| formula | space group | functional | formation energy [eV/atom] |
|---|---|---|---|
| Ni2Cr2Se5 | P21/m | r²SCAN+rVV10 | -0.59 |
| ZnSnS | P3̄m1 | r²SCAN+rVV10 | -0.34 |
| Ti₂WIn | P4/mmm | r2SCAN | -0.22 |
| Cu₂O₃ (copper sesquioxide) | Fdd2 | r2SCAN | -0.55 |
| KAgF₄ (potassium tetrafluoroargentate) | Cmcm | HSE06 | -1.75 |
| CdAlSbSe | R3m | r²SCAN+rVV10 | -0.51 |
| ZnW₂O₅ | P1 | r2SCAN | -1.94 |
| U₃N₅ | Fdd2 | r2SCAN | -1.64 |